ordered Hf0.75Zr0.25O2 (P4/mmm) by GGA-PBE -> calculated smallest direct gap 3.492 eV